DFT results

* ordered PbTe0.25S0.25Se0.5 (space group I4/mmm): DFT (PBEsol) E_f -0.47 eV atom⁻¹
* Ru-Cu-Al compound RuCuAl4 (space group R-3m), germanium incorporated on the aluminum sublattice (next to 1 Cu and 3 Ru), 1-in-16 replacement: DFT (LDA) (remark: doubtful: the average over energy may be far from the value at the Fermi level itself, and can even change the other way) DOS near E_F (about ±0.4 eV) 0.380 states/eV per atom
* Si2CGe (space group P3m1): DFT (PBE) (remark: doubtful: it includes the strain energy of another functional's geometry) E_f 0.39 eV atom⁻¹
* C (carbon) (space group Fd-3m), (111) surface, 14.4-Å-thick slab passivated with hydrogen: AM05 ionization energy 3.35 eV